Calculated properties

| formula | system | method | remark | result |
|---|---|---|---|---|
| amorphous indium-zinc oxide (2:1 In:Zn) | In atom (bonded to 6 O; to 5 O without the defect; 2.69 Å from the defect) at an O vacancy holding two H (charge +2; as one H on metal and a hydroxyl; the missing O was bonded to 3 In and 1 Zn; nearest metals In at 2.1 Å, In at 2.1 Å, In at 2.6 Å, Zn at 2.9 Å and In at 3.2 Å) | DFT (r2SCAN) | such values missed their lab check, which had only other elements; a learned potential made the glass | C_Q (e²qQ/h) of ¹¹⁵In 289 MHz; EFG tensor asymmetry 0.37 |
| a-InGaZnO (In:Ga:Zn = 2:1:2) | In atom (bonded to 6 O; 3.24 Å from the defect) at interstitial H (charge -1; as H on metal; nearest metals Zn at 1.7 Å, Zn at 1.8 Å, In at 3.0 Å, Ga at 3.0 Å and In at 3.2 Å) | DFT (r2SCAN) | such values missed their lab check, which had only other elements; a learned potential made the glass; usually not the lowest form at this charge | C_Q (e²qQ/h) of ¹¹⁵In -194 MHz; EFG tensor asymmetry 0.81 |
| amorphous indium-zinc oxide (5:1 In:Zn) | In atom (bonded to 6 O at 2.06 to 2.46 Å), quenched sample no. 3, free of defects | DFT (r2SCAN) | such values missed their lab check, which had only other elements; a learned potential made the glass | C_Q (e²qQ/h) of ¹¹⁵In 295 MHz; EFG tensor asymmetry 0.85 |
| amorphous indium-zinc oxide (1:2 In:Zn) | In atom (bonded to 5 O at 2.04 to 2.47 Å), quenched sample no. 4, free of defects | DFT (r2SCAN) | such values missed their lab check, which had only other elements; a learned potential made the glass | C_Q (e²qQ/h) of ¹¹⁵In 187 MHz; EFG tensor asymmetry 0.78 |
| amorphous In-Ga-Zn oxide (In:Ga:Zn = 2:3:1) | In atom (bonded to 5 O at 2.10 to 2.22 Å), defect-free, quenched sample 7 | HSE06 on r2SCAN geometries | such values missed their lab check, which had only other elements; a learned potential made the glass | C_Q (e²qQ/h) of ¹¹⁵In 197 MHz |
| amorphous indium-gallium oxide (1:2 In:Ga) | In atom (bonded to 6 O at 2.10 to 2.25 Å), quenched sample no. 8, free of defects | DFT (r2SCAN) | such values missed their lab check, which had only other elements; a learned potential made the glass | C_Q (e²qQ/h) of ¹¹⁵In 167 MHz; EFG tensor asymmetry 0.68 |
| a-InGaZnO (In:Ga:Zn = 10:1:1) | In atom (bonded to 6 O; to 5 O without the defect; 2.84 Å from the defect) at an O vacancy holding two H (charge +2; as one H on metal and a hydroxyl; the missing O was bonded to 2 In and 1 Ga; nearest metals Ga at 1.8 Å, In at 2.0 Å, In at 2.3 Å, In at 3.2 Å and In at 3.5 Å) | HSE06 on r2SCAN geometries | such values missed their lab check, which had only other elements; a learned potential made the glass | C_Q (e²qQ/h) of ¹¹⁵In -210 MHz |
| In2O3 (amorphous) | In atom (bonded to 5 O; 2.73 Å from the defect) at an O vacancy holding two H (charge +2; as one H on metal and a hydroxyl; the missing O was bonded to 3 In; nearest metals In at 2.2 Å, In at 2.3 Å, In at 2.4 Å, In at 3.2 Å and In at 3.2 Å) | HSE06 on r2SCAN geometries | such values missed their lab check, which had only other elements; a learned potential made the glass | C_Q (e²qQ/h) of ¹¹⁵In -150 MHz |
| a-InGaZnO (In:Ga:Zn = 1:1:4) | In atom (bonded to 6 O; to 5 O without the defect; 2.84 Å from the defect) at an O vacancy (charge +2; the missing O was bonded to 2 In and 2 Zn; nearest metals Zn at 2.2 Å, Zn at 2.2 Å, Ga at 2.7 Å, In at 2.8 Å and In at 2.9 Å) | HSE06 on r2SCAN geometries | such values missed their lab check, which had only other elements; a learned potential made the glass | C_Q (e²qQ/h) of ¹¹⁵In 300 MHz |
| a-InGaZnO (In:Ga:Zn = 3:1:2) | In atom (bonded to 5 O; 3.05 Å from the defect) at an O vacancy (charge +2; the missing O was bonded to 2 In and 1 Zn; nearest metals Zn at 2.2 Å, In at 2.6 Å, In at 2.6 Å, Zn at 2.9 Å and In at 3.1 Å) | LAK on r2SCAN geometries | such values missed their lab check, which had only other elements; a learned potential made the glass | C_Q (e²qQ/h) of ¹¹⁵In 202 MHz |
| amorphous indium-zinc oxide (1:1 In:Zn) | In atom (bonded to 5 O; 3.60 Å from the defect) at interstitial H (charge -1; as H on metal; nearest metals Zn at 1.6 Å, In at 2.0 Å, In at 2.7 Å, Zn at 2.7 Å and Zn at 2.8 Å) | HSE06 on r2SCAN geometries | such values missed their lab check, which had only other elements; a learned potential made the glass; usually not the lowest form at this charge; includes a lasting rearrangement of the glass | C_Q (e²qQ/h) of ¹¹⁵In -224 MHz |
| amorphous indium-gallium oxide (1:1 In:Ga) | In atom (bonded to 5 O; to 4 O without the defect; 2.58 Å from the defect) at interstitial H (charge -1; as a hydroxyl; nearest metals Ga at 2.3 Å, Ga at 2.5 Å, In at 2.6 Å, Ga at 2.6 Å and In at 2.9 Å) | DFT (r2SCAN) | such values missed their lab check, which had only other elements; a learned potential made the glass; metals trap two of the electrons, and in HSE06 such forms are almost never as stable as charge +1; includes a lasting rearrangement of the glass | C_Q (e²qQ/h) of ¹¹⁵In 233 MHz; EFG tensor asymmetry 0.30 |
| amorphous In-Ga-Zn oxide (In:Ga:Zn = 3:1:1) | In atom (bonded to 6 O at 2.04 to 2.32 Å), defect-free, quenched sample 6 | HSE06 on r2SCAN geometries | such values missed their lab check, which had only other elements; a learned potential made the glass | C_Q (e²qQ/h) of ¹¹⁵In 292 MHz |
| amorphous In-Ga-Zn oxide (In:Ga:Zn = 1:3:2) | In atom (neighbours O at 2.07, 2.14, 2.14 and 2.21 Å; H at 1.84 Å; nearest metal Ga at 2.98 Å; 1.84 Å from the defect) at interstitial H (charge -1; as H on metal; nearest metals In at 1.8 Å, In at 2.3 Å, Ga at 2.4 Å, Ga at 2.7 Å and Ga at 3.1 Å) | HSE06 on r2SCAN geometries | such values missed their lab check, which had only other elements; a learned potential made the glass; usually not the lowest form at this charge; includes a lasting rearrangement of the glass | C_Q (e²qQ/h) of ¹¹⁵In 191 MHz; EFG tensor asymmetry 0.67 |
| a-InGaZnO (In:Ga:Zn = 5:1:3) | In atom (bonded to 6 O at 2.04 to 2.41 Å), quenched sample no. 5, free of defects | DFT (r2SCAN) | such values missed their lab check, which had only other elements; a learned potential made the glass | C_Q (e²qQ/h) of ¹¹⁵In 294 MHz; EFG tensor asymmetry 0.78 |
| a-InGaZnO4 obtained at a quenching rate of 270 K ps⁻¹ | In atom (with a share of the trapped electrons; neighbours O at 2.10, 2.14, 2.26, 2.29 and 2.61 Å; nearest metal Zn at 2.87 Å; 1.84 Å from the defect) at an O vacancy with one H 2.3 Å away (charge -1; as H on metal; the missing O was bonded to 2 In and 2 Zn; the metals nearest to the vacant site are Zn at 1.6 Å, In at 1.8 Å, Zn at 1.9 Å, In at 2.3 Å and Ga at 3.4 Å) | DFT (r2SCAN) | such values missed their lab check, which had only other elements; a learned potential made the glass; it may ionize in a larger cell; metals trap two of the electrons, and in HSE06 such forms are almost never as stable as charge +1 | C_Q (e²qQ/h) of ¹¹⁵In 324 MHz; EFG tensor asymmetry 0.73 |
| amorphous indium-gallium oxide (2:1 In:Ga) | In atom (with a share of the trapped electrons; neighbours O at 2.12, 2.23, 2.28 and 2.43 Å; nearest metal Ga at 2.96 Å; 1.72 Å from the defect) at an O vacancy (charge 0; the missing O was bonded to 2 In and 1 Ga; nearest metals In at 1.7 Å, Ga at 1.9 Å, In at 2.4 Å, In at 3.4 Å and In at 3.4 Å) | LAK on r2SCAN geometries | such values missed their lab check, which had only other elements; a learned potential made the glass; it may ionize in a larger cell | C_Q (e²qQ/h) of ¹¹⁵In -305 MHz; EFG tensor asymmetry 0.41 |
| amorphous In-Ga oxide (In:Ga = 1:5) | In atom (bonded to 5 O at 2.04 to 2.28 Å), defect-free, quenched sample 3 | DFT (r2SCAN) | such values missed their lab check, which had only other elements; a learned potential made the glass; the sign means little, as η is near 1 | C_Q (e²qQ/h) of ¹¹⁵In -270 MHz; EFG tensor asymmetry 0.97 |
| a-InGaZnO (In:Ga:Zn = 4:2:3) | In atom (bonded to 6 O; to 5 O without the defect; 3.93 Å from the defect) at an O vacancy with one H 2.7 Å away (charge -1; as H on metal; the missing O was bonded to 1 In, 1 Ga and 1 Zn; the metals nearest to the vacant site are Zn at 1.8 Å, In at 1.8 Å, In at 2.8 Å, In at 2.9 Å and Ga at 3.1 Å) | HSE06 on r2SCAN geometries | such values missed their lab check, which had only other elements; a learned potential made the glass; metals trap two of the electrons, and in HSE06 such forms are almost never as stable as charge +1 | C_Q (e²qQ/h) of ¹¹⁵In -140 MHz |
| amorphous indium-gallium oxide (3:1 In:Ga) | In atom (bonded to 5 O at 2.07 to 2.18 Å), quenched sample no. 8, free of defects | HSE06 on r2SCAN geometries | such values missed their lab check, which had only other elements; a learned potential made the glass | C_Q (e²qQ/h) of ¹¹⁵In -197 MHz |
| a-InGaZnO (In:Ga:Zn = 4:1:1) | In atom (bonded to 5 O; 3.12 Å from the defect) at interstitial H (charge -1; as H on metal; nearest metals Zn at 1.7 Å, In at 1.9 Å, In at 3.1 Å, Zn at 3.2 Å and In at 3.2 Å) | DFT (r2SCAN) | such values missed their lab check, which had only other elements; a learned potential made the glass; usually not the lowest form at this charge | C_Q (e²qQ/h) of ¹¹⁵In 69 MHz; EFG tensor asymmetry 0.68 |
| amorphous In-Ga-Zn oxide (In:Ga:Zn = 1:2:1) | In atom (bonded to 6 O at 2.11 to 2.38 Å) (the higher in coupling of 2 such), defect-free, quenched sample 7 | DFT (r2SCAN) | such values missed their lab check, which had only other elements; a learned potential made the glass; the sign means little, as η is near 1 | C_Q (e²qQ/h) of ¹¹⁵In 171 MHz; EFG tensor asymmetry 0.90 |
| a-InGaZnO (In:Ga:Zn = 3:2:1) | In atom (bonded to 6 O at 2.11 to 2.59 Å), quenched sample no. 6, free of defects | HSE06 on r2SCAN geometries | such values missed their lab check, which had only other elements; a learned potential made the glass | C_Q (e²qQ/h) of ¹¹⁵In 188 MHz |
| a-InGaZnO (In:Ga:Zn = 5:1:6) | In atom (bonded to 6 O; 2.66 Å from the defect) at an O vacancy with one H 3.7 Å away (charge -1; as H on metal; the missing O was bonded to 2 In and 2 Zn; the metals nearest to the vacant site are Zn at 1.8 Å, In at 2.0 Å, Zn at 2.3 Å, In at 2.7 Å and In at 3.4 Å) | LAK on r2SCAN geometries | such values missed their lab check, which had only other elements; a learned potential made the glass; it may ionize in a larger cell; metals trap two of the electrons, and in HSE06 such forms are almost never as stable as charge +1 | C_Q (e²qQ/h) of ¹¹⁵In 223 MHz |